vdW-DF2 run on KHBr2 in R-3m (remark: doubtful: it relaxed to a cell whose proportions differ from the given one's by over 8%) finished: lowest optical-branch frequency at the BZ center (negative for an imaginary mode) = 57.37 cm-1
HSE06 hybrid DFT run on A15 Cr3Pt in Pm-3n, at 6 GPa (remark: doubtful: the run may have ended in a false, metastable or unconverged electronic or spin state; without LO-TO splitting) finished: highest optical phonon frequency at Γ = 254 cm-1
PET-OMat-S (machine-learned potential) run on Zr6ZnP2 in P-62m finished: isotropic shear modulus μ (Hill approximation) = 52.49 GPa, isotropic Young's modulus in the Voigt–Reuss–Hill (VRH) scheme = 137.8 GPa, stiffness matrix element C11 = 193.0 GPa, stiffness matrix element C12 = 97.88 GPa, stiffness matrix element C13 = 90.75 GPa, stiffness matrix element C33 = 161.7 GPa
r2SCAN meta-GGA run on Hf3GeO8 in Pmmm (remark: without LO-TO splitting) finished: highest optical phonon frequency at Γ = 860 cm-1
DFT (PBEsol) run on CuNi2Zr in I-4m2 (remark: without LO-TO splitting) finished: highest optical phonon frequency at Γ = 243 cm-1
HSE06 hybrid DFT run on Si2GeSn in P3m1, at 1 GPa (remark: doubtful) finished: calculated energy band gap = 0.24 eV
HSE06 hybrid DFT run on AuAlO2 in Pna21 finished: E_form = -1.75 eV per atom
HISS run on Cd4PbSeTe4 in I4/mmm finished: volume = 28.0 Å³/atom